Calculated properties

| formula | space group | functional | result |
|---|---|---|---|
| lithium carbide (Li$_2$C$_2$) | Immm, no. 71 | r2SCAN meta-GGA | Li RMS displacement per axis at 298 K 0.120 angstrom; C RMS displacement per axis at 298 K 0.107 angstrom |
| Zn2SnS4 | I-42m | r2SCAN meta-GGA | Zn RMS displacement per axis at 298 K 0.110 angstrom; Sn RMS displacement per axis at 298 K 0.097 angstrom; S RMS displacement per axis at 298 K 0.102 angstrom |
| Ga$_3$AlO$_6$ | R-3, no. 148 | r2SCAN meta-GGA | Ga RMS displacement per axis at 298 K 0.058 angstrom; Al RMS displacement per axis at 298 K 0.059 angstrom; O RMS displacement per axis at 298 K 0.063 angstrom |
| FeCo$_3$Al$_4$ | P4/mmm, no. 123 | r2SCAN meta-GGA | Fe RMS displacement per axis at 298 K 0.064 angstrom; Co RMS displacement per axis at 298 K 0.058 angstrom; Al RMS displacement per axis at 298 K 0.063 angstrom |
| SrV2O5 | Pmmn | r²SCAN+U | Sr RMS displacement per axis at 298 K 0.088 angstrom; V RMS displacement per axis at 298 K 0.072 angstrom; O RMS displacement per axis at 298 K 0.094 angstrom |
| Nd$_3$Si$_2$O$_8$Cl | Pnma, no. 62 | r2SCAN meta-GGA | Nd RMS displacement per axis at 298 K 0.067 angstrom; Si RMS displacement per axis at 298 K 0.064 angstrom; O RMS displacement per axis at 298 K 0.086 angstrom; Cl RMS displacement per axis at 298 K 0.116 angstrom |
| Y$_3$In$_3$HfSe$_8$ | R-3m, no. 166 | r²SCAN+rVV10 | Y RMS displacement per axis at 298 K 0.098 angstrom; In RMS displacement per axis at 298 K 0.167 angstrom; Hf RMS displacement per axis at 298 K 0.095 angstrom; Se RMS displacement per axis at 298 K 0.100 angstrom |
| AlTiN$_2$ | P4/mmm, no. 123 | r2SCAN meta-GGA | Al RMS displacement per axis at 298 K 0.062 angstrom; Ti RMS displacement per axis at 298 K 0.053 angstrom; N RMS displacement per axis at 298 K 0.057 angstrom |
| Nb$_4$B$_3$C$_2$ | Cmcm, no. 63 | r2SCAN meta-GGA | Nb RMS displacement per axis at 298 K 0.049 angstrom; B RMS displacement per axis at 298 K 0.060 angstrom; C RMS displacement per axis at 298 K 0.058 angstrom |
| L21 Fe$_2$TiSi | - | r2SCAN meta-GGA | Fe RMS displacement per axis at 298 K 0.050 angstrom; Ti RMS displacement per axis at 298 K 0.051 angstrom; Si RMS displacement per axis at 298 K 0.057 angstrom |
| K$_3$SbSeS$_3$ | R3c, no. 161 | r²SCAN+rVV10 | K RMS displacement per axis at 298 K 0.192 angstrom; Sb RMS displacement per axis at 298 K 0.131 angstrom; Se RMS displacement per axis at 298 K 0.161 angstrom; S RMS displacement per axis at 298 K 0.153 angstrom |
| Dy$_3$CoGaSe$_7$ | P6$_3$, no. 173 | r2SCAN meta-GGA | Dy RMS displacement per axis at 298 K 0.100 angstrom; Co RMS displacement per axis at 298 K 0.109 angstrom; Ga RMS displacement per axis at 298 K 0.094 angstrom; Se RMS displacement per axis at 298 K 0.095 angstrom |